{"compound": "Mg2BaO3", "space_group": "Immm", "method": "r2SCAN", "αV/3 at room temperature (r2SCAN, full QHA) [ppm/°C]": 12.1, "fraction of the positive contribution to thermal expansion canceled by modes with negative Grüneisen parameters at room temperature (r2SCAN) [%]": 0.00}
{"compound": "HfCaN2", "space_group": "R-3m", "method": "G₀W₀@r²SCAN (with r²SCAN's spin-orbit coupling added)", "calculated minimum direct band gap (G0W0+SOC) [eV]": 2.36, "calculated Eg,dir − Eg (G0W0+SOC) [eV]": 0.78}
{"compound": "Gd5Sb3", "space_group": "P63/mcm", "method": "r²SCAN+rVV10", "density ρ [g/cm³]": 8.45, "E_compound − E_competing phases [meV/atom]": 4, "cohesive energy Ec [eV/atom]": 4.85, "DOS at the Fermi level [per eV per atom]": 0.46}
{"compound": "Hg2Pd18Hf4C", "space_group": "I4mm", "system": "NM calculation", "method": "r2SCAN", "volume per atom [Å3/atom]": 15.6}
{"compound": "CdInPSe", "space_group": "Pmn21", "method": "r2SCAN", "volume per atom [Å3/atom]": 27.2}
{"compound": "Sn3Sc", "space_group": "Pm-3m", "method": "r²SCAN+rVV10", "elongation of the Wulff shape": 1, "Wulff shape flatness": 1, "Wulff-averaged surface energy [J/m²]": 0.545, "formation energy ΔEf for a 5 nm crystallite [eV/atom]": -0.163, "sphericity Ψ of the equilibrium particle shape": 0.96}
{"compound": "Ir3Co", "space_group": "I4/mmm", "system": "dilute Cu solute", "method": "r2SCAN", "Cu solution enthalpy [eV]": 0.22, "heat of solution of copper at its solubility limit [eV]": 0.22, "volume change per Cu solute atom [Å³]": 0.0, "solution enthalpy difference (at saturation minus from the element) [eV]": 0.00}
{"compound": "fresnoite-type V3Rb2O8", "method": "r²SCAN+U", "maximum longitudinal piezoelectric constant e33 [C m⁻²]": 0.38, "maximum longitudinal piezoelectric strain coefficient [pC/N]": 12.1, "highest piezoelectric charge constant in shear [pC/N]": 25.5, "hydrostatic charge constant (dh) [pC/N]": 8.0, "minimum principal converse piezoelectric coefficient d with the field along the polar axis [pC/N]": -0.6, "max. clamped-film piezoelectric constant e31,f [C m⁻²]": 0.24}
{"compound": "Al2Zn2La", "space_group": "I4/mmm", "system": "neutral Al vacancy", "method": "r²SCAN with the RPA's correction", "Al vacancy formation energy with RPA correction [eV]": 2.13}
{"compound": "ZrCuNaSe3", "space_group": "Pnma", "system": "(100) surface plane", "method": "r²SCAN+rVV10", "ionization potential (IP) [eV]": 3.59}
{"compound": "scheelite-type MoBaO4", "space_group": "I41/a", "system": "(001) surface plane", "method": "r2SCAN", "non-dissociative H2O adsorption energy E_ads with the chosen functional [eV]": -0.71}
{"compound": "AlZn2CuSe4", "space_group": "I-42m", "system": "H interstitial defect", "method": "the study of a defect (r²SCAN, against HSE06's band edges)", "mid-gap defect formation energy in the most favourable chemical-potential limit [eV]": 1.98}
{"compound": "SnHf", "space_group": "P213", "system": "(201) surface plane", "method": "r2SCAN", "electron work function [eV]": 4.05}
{"compound": "Rh6HfSiP3", "space_group": "P-6", "method": "r2SCAN", "magnetic moment [μB per atom]": 0.00}
{"compound": "ErNaP2S6", "space_group": "P-31c", "method": "r²SCAN+rVV10", "K0 [GPa]": 24}
{"compound": "SnPb4Te5", "space_group": "R-3m", "method": "derived from a search for surface states (r²SCAN+rVV10)", "bulk bandgap retention at the surface with a semilocal functional [%]": 100}